DFT results

formula & space group & case & method & remark & result & lab value \\
\hline
HfZr$_{2}$TiS$_{2}$O$_{6}$ & C2, No. 5 & - & evGW0@r2SCAN & - & theoretical band gap 3.31 eV & - \\
ε-FeSi & P2$_{1}$3, No. 198 & - & PBEsol0 & - & theoretical widest gap near the Fermi level 2.135 eV; theoretical gap between filled and empty levels 2.135 eV & band gap 0.04 eV (approximate value, correlation-induced gap) \\
CsInBr$_{3}$ & P$\bar{1}$, No. 2 & Se incorporated on the Br sublattice (Se$_{Br}$) (site 1 of 3), site fraction 1/18 & B1WC & - & theoretical gap between filled and empty levels 1.379 eV; net spin moment of the cell 1 μB; largest spin moment on one atom 0.311 μB & - \\
C40 CrSi$_{2}$ & P6$_{2}$22, No. 180 & Cl incorporated on the Si sublattice (Cl$_{Si}$), site fraction 1/18 & r2SCAN+rVV10 & doubtful: it includes the strain energy of another functional's geometry & substitution energy 4.43 eV & - \\
Nb5Pd2 & I4/mmm & - & PET-OMat-S (machine-learned potential) & - & formation energy -0.18 eV per atom & - \\
ThIrSi$_{3}$ & I4mm, No. 107 & (100) facet, thickness t = 4.2 Å & PET-OMat-S (machine-learned potential) & - & surface energy 1.35 J/m² & - \\
La$_{2}$PdZn$_{4}$Ga$_{3}$ & P$\bar{4}$m2, No. 115 & - & r2SCAN+SOC & - & density of states within about 0.4 eV of the Fermi level 0.414 states/eV per atom & - \\
BaCaRuAlO$_{6}$ & F$\bar{4}$3m, No. 216 & - & LDA & not the ground state; doubtful & volume 11.2 Å³ per atom & - \\
BaPtAl2 & Cmcm & (001) surface, 3.7 Å film & HSE06 & - & theoretical band gap 0.00 eV & - \\
Cd$_{2}$Zn$_{3}$STe$_{4}$ & R3m, No. 160 & - & HSE06 & - & lattice constant a 4.361 Å; lattice constant c 53.84 Å; density 5.412 g/cm³; mean distance to the nearest neighbour 2.609 Å; shortest distance between two atoms 2.342 Å & - \\
Ti$_{2}$Ni$_{2}$GeSi & Pmc2$_{1}$, No. 26 & (010) facet, thickness t = 21.1 Å & r²SCAN & - & surface energy 2.47 J/m² & - \\
TlPdF$_{3}$ & Pm$\bar{3}$m, No. 221 & neutral Pd vacancy (V$_{Pd}$), cell size N$_{atoms}$ = 40 & HSE06 & - & density of states within about 0.4 eV of the Fermi level 0.150 states/eV per atom & - \\
PbSbO$_{2}$I & P2$_{1}$/m, No. 11 & - & HSE06 & doubtful: it includes the strain energy of another functional's geometry & formation energy -1.11 eV per atom & - \\
TiPt$_{2}$Cu & P4/mmm, No. 123 & (110) facet, thickness t = 9.1 Å & optB88-vdW & - & work function 4.99 eV & - \\
SrHSBr & P63mc & (11-20) surface, 4.7 Å film & HSE06 & - & ionization energy 7.12 eV & - \\
Ru$_{3}$Pt & P6$_{3}$/mmc, No. 194 & Cu incorporated on the Ru sublattice (Cu$_{Ru}$), site fraction 1/18 & PBEsol & - & substitution energy 0.34 eV & - \\